First-principles data

| formula | space group | system | method | result |
|---|---|---|---|---|
| Zn₆S₂Se₃Te | Cm | neutral antisite S on the Se sublattice (SSe) (site 2 of 3), 36-atom cell | MS0 | theoretical largest E_g near the Fermi energy 1.494 eV; theoretical HOMO-LUMO energy gap ΔE_HL 1.494 eV |
| AlGa₃PSb₃ | Amm2 | substitutional Si impurity at the Sb site (SiSb) (next to 4 Ga), 1 in 12 | HSE06 | theoretical largest E_g near the Fermi energy 0.621 eV; theoretical HOMO-LUMO energy gap ΔE_HL 0.000 eV |
| MgC₂O₄ | P2₁/c | substitutional Li impurity at the Mg site (LiMg), 1 in 4 | HSE06 | theoretical largest E_g near the Fermi energy 2.788 eV; theoretical HOMO-LUMO energy gap ΔE_HL 2.050 eV; cell spin magnetic moment 1 Bohr magnetons; maximum atom-resolved spin moment 0.123 Bohr magnetons |
| CsKMg2Sb2 | P4mm | neutral Sb vacancy (site 2 of 2), 24-atom cell | HSE06 | theoretical largest E_g near the Fermi energy 0.778 eV; theoretical HOMO-LUMO energy gap ΔE_HL 0.000 eV |